Computed values

Within r2SCAN meta-GGA, LiRuF₄ in #109 is found to have a maximum atomic magnetic moment μ_max of 0.62 μ_B, a saturation magnetization of 0.00 T and an energy of the lowest non-ferromagnetic order relative to the ferromagnetic state of -3 meV per magnetic atom.
Within r2SCAN+U, VTcCl₆ in #162 is found to have a maximum atomic magnetic moment μ_max of 2.20 μ_B, a saturation magnetization of 0.00 T and an energy of the lowest non-ferromagnetic order relative to the ferromagnetic state of -119 meV per magnetic atom.
Gd₂GaAsS₂ in #164 was studied in DFT (PBE), where its maximum atomic magnetic moment μ_max equals 6.89 μ_B, its saturation magnetization equals 0.00 T and its energy of the lowest non-ferromagnetic order relative to the ferromagnetic state equals -8 meV per magnetic atom.
Li7TlSn in Imma was studied in r2SCAN meta-GGA, where its maximum atomic magnetic moment μ_max equals 0.04 μ_B, its saturation magnetization equals 0.02 T and its magnitude of the spin polarization at the Fermi level equals 12 %.
Within r2SCAN meta-GGA, LiEu₂CuN₂ in #136 is found to have a maximum atomic magnetic moment μ_max of 6.57 μ_B, a saturation magnetization of 1.67 T, a magnitude of the spin polarization at the Fermi level of 91 % and an energy of the lowest non-ferromagnetic order relative to the ferromagnetic state of 28 meV per magnetic atom.
MnSeO3 in Ima2 was studied in r2SCAN+U, where its maximum atomic magnetic moment μ_max equals 4.14 μ_B, its saturation magnetization equals 0.00 T and its energy of the lowest non-ferromagnetic order relative to the ferromagnetic state equals -4.7 meV per magnetic atom. Measurements on MnSeO3 (perovskite, Pnma) find an ordered moment of 4.64 μB (for Mn, 2.6 K, neutron powder diffraction).
Within r2SCAN meta-GGA, EuPt₄Ge₂ in #65 is found to have a maximum atomic magnetic moment μ_max of 6.76 μ_B, a saturation magnetization of 0.67 T, a magnitude of the spin polarization at the Fermi level of 30 % and an energy of the lowest non-ferromagnetic order relative to the ferromagnetic state of 4 meV per magnetic atom.
FeRuO₃ in #7 was studied in r2SCAN+U, where its maximum atomic magnetic moment μ_max equals 3.83 μ_B, its saturation magnetization equals 0.23 T, its magnitude of the spin polarization at the Fermi level equals 100 % and its energy of the lowest non-ferromagnetic order relative to the ferromagnetic state equals -44.7 meV per magnetic atom.
Within r2SCAN+U+rVV10, Li5V2Mo3O10 in P-1 is found to have a maximum atomic magnetic moment μ_max of 1.64 μ_B and an energy of the lowest non-ferromagnetic order relative to the ferromagnetic state of -194 meV per magnetic atom.
Within r2SCAN meta-GGA, Rh₃Pt₆B in #157 is found to have a maximum atomic magnetic moment μ_max of 0.74 μ_B, a saturation magnetization of 0.36 T, a magnitude of the spin polarization at the Fermi level of 22 % and an energy of the lowest non-ferromagnetic order relative to the ferromagnetic state of 12 meV per magnetic atom.
CsCrTe₂ in #166 was studied in DFT (PBE), where its maximum atomic magnetic moment μ_max equals 3.13 μ_B, its saturation magnetization equals 0.00 T and its energy of the lowest non-ferromagnetic order relative to the ferromagnetic state equals -1 meV per magnetic atom.
CsCoCl₄ in #14 was studied in r2SCAN+U+rVV10, where its maximum atomic magnetic moment μ_max equals 2.13 μ_B, its saturation magnetization equals 0.14 T and its energy of the lowest non-ferromagnetic order relative to the ferromagnetic state equals 2 meV per magnetic atom.